{"compound": "MgAl", "space_group": "R-3m", "method": "DFT (PBE)", "remark": "doubtful: the k-mesh, or the interpolation on it, may be too coarse", "DOS within ~0.2 eV of EF [states/eV per atom]": 0.401, "Fermi velocity averaged over the Fermi surface [10⁵ m/s]": 11.99}
{"compound": "NiTaSe2Te2", "space_group": "P-6m2", "method": "rVV10", "DOS within ~0.2 eV of EF [states/eV per atom]": 0.577}
{"compound": "face-centered cubic Au", "measured": "C11 = 192.9 GPa (fcc, single crystal, 298 K), C12 = 162.98 GPa (single crystal, 296.5 K), C44 = 41.5 GPa (fcc, single crystal, 298 K)", "method": "DFT (r2SCAN)", "DOS within ~0.2 eV of EF [states/eV per atom]": 0.271, "Fermi velocity averaged over the Fermi surface [10⁵ m/s]": 14.26, "second-order elastic constant C11 [GPa]": 170.7, "second-order elastic constant C12 [GPa]": 146.4, "second-order elastic constant C44 [GPa]": 29.80}
{"compound": "Mo2Ru3Co", "space_group": "Cm", "system": "+0.8% uniaxial strain along [010]", "method": "DFT (PBE)", "DOS within ~0.2 eV of EF [states/eV per atom]": 1.053, "ΔE vs. the undeformed cell [meV per atom]": 0.864, "uniaxial stress (tension positive) [GPa]": 2.518}
{"compound": "Ti2NbN3", "space_group": "Immm", "method": "vdW-DF-cx", "DOS within ~0.2 eV of EF [states/eV per atom]": 0.422}
{"compound": "W6NiZn", "space_group": "Pm-3", "system": "on the lattice of Ta6NiZn", "method": "LAK", "DOS within ~0.2 eV of EF [states/eV per atom]": 0.828}
{"compound": "CoCu", "space_group": "R-3m", "method": "DFT-LDA", "DOS within ~0.2 eV of EF [states/eV per atom]": 1.064, "Fermi velocity averaged over the Fermi surface [10⁵ m/s]": 3.253, "spin polarization near EF [%]": -65.46, "highest spin moment of any atom [μB]": 1.551}
{"compound": "HfPtTe4", "space_group": "P2/m", "method": "DFT-LDA", "DOS within ~0.2 eV of EF [states/eV per atom]": 0.429}